SrCa3CdO5 (space group Cm) by HSE06 hybrid DFT => calculated band gap 4.32 eV
ordered Mg0.5Zn0.5Te (space group P-4m2, no. 115), (100)-oriented surface by r2SCAN meta-GGA => γ_surf 0.34 J m⁻²
Li5Mn3N3 (space group P-62m, no. 189) by r2SCAN meta-GGA => mass density 3.12 g/cc, energy relative to competing phases 12 meV per atom, cohesive energy (E_coh) 3.44 eV/atom, N(E_F) 0.23 per eV per atom
ZrGeSi (space group Cmcm, no. 63), (131)-oriented surface by GGA-PBEsol => γ_surf 1.54 J m⁻²
YBi(BO3)2 (space group Pmn2_1, no. 31) by r2SCAN meta-GGA => calculated band gap 4.05 eV
Hf8Cd2Al2N5 (space group P-3m1, no. 164) by r2SCAN meta-GGA => equilibrium crystal shape (ECS) elongation 1, flatness of the minimum-surface-energy crystal shape 1.32, percentage area of the main crystallographic form in the equilibrium habit 31 %, average surface energy γ_avg of the Wulff particle 1.56 J m⁻², formation energy E_f of 5 nm NPs -0.963 eV/atom, Wulff shape sphericity Ψ 0.91
CaYGe3 (space group Pmmn) by a learned potential, on a structure that the potential relaxed and DFT didn't => equilibrium volume V_0 from ML force field relaxation only (no DFT relaxation) 22.12 Å³/atom, MLIP formation energy (MLIP-relaxed structure, no DFT relaxation) -0.643 eV/atom, energy relative to competing phases from a machine-learning potential, on a geometry optimized with the potential but not with DFT 49 meV per atom
Li6Ca2PbO6 (space group R-3) by r2SCAN meta-GGA => calculated smallest direct gap 3.85 eV
Y2C3Te (space group C2/m, no. 12) by r2SCAN+rVV10 => mean atomic volume 19.3 Å³/atom
ordered Sc0.125Al0.875N (space group Cm, no. 8) by HSE06 hybrid DFT => HSE06 Fermi surface complexity factor for electrons 1, HSE06 conduction-band effective mass in the light-mass direction 0.31 m0, effective mass m* of electrons along the axis of largest mass from the HSE06 hybrid functional 0.32 m0, min[E_CB2(k) − E_CB1(k)] for k near the CBM (HSE06) 0.51 eV, assured N_v*K* for electrons (HSE06) 1, assured electron DOS mass m_de calculated with the HSE06 hybrid functional 0.31 m0
Mo2InB2 (space group I-4m2) by r2SCAN meta-GGA => net magnetization 0.00 Bohr magnetons per atom
NaNi2Al2Ge2SbO12 (space group P-1, no. 2) by r2SCAN+U => shear modulus 37 GPa, elastic modulus 95 GPa
Ta4Ru3Pd2 (space group I4/mmm), (001) surface by the study of adsorption in HSE06 (starting from r2SCAN's structures) => HSE06 adsorption energy of H -0.10 eV, adsorption energy E_ads of CO calculated with the HSE06 hybrid functional -0.64 eV, HSE06 adsorption energy of H relative to that of CO 0.53 eV
La4ZnTe3 (space group Pm-3m) by r2SCAN+rVV10 => shear modulus 29 GPa, elastic modulus 74 GPa
Cd5Sn3Ge2N10 (space group Pna2_1, no. 33) by r2SCAN meta-GGA => shear modulus 59 GPa, elastic modulus 155 GPa
WAs2O7 (space group P1) by r2SCAN meta-GGA => net magnetization 0.00 Bohr magnetons per atom